DFT results

With DFT (PBEsol), we obtain for RbY2TlS4 (P-6m2) a lowest zone-center optical phonon frequency (negative if imaginary) of 42.35 cm⁻¹, a relative permittivity εr (electronic contribution, averaged over directions) of 6.113, a long-wavelength refractive index n∞ averaged over polarisation directions of 2.473 and a birefringence (ne − no) of -0.135.

Calculations on CsTaTeO6 (No. 149) with DD-PBE0 yield a calculated min. direct gap of 5.285 eV.

With AM05, we obtain for Ti3AlC2 (P63/mmc) a density of states N(E) averaged over approximately EF ± 0.4 eV of 0.322 states/eV per atom.

Calculations on Rb2NaLiS2 (P-4m2) with DFT (PBEsol) yield a mh* (harmonic average over directions) of 1.180 m_e, a VRH shear modulus G of 13.55 GPa, a Hill-averaged Young's modulus of 34.69 GPa, an elastic constant C11 of 46.65 GPa and an elastic constant C12 of 13.59 GPa.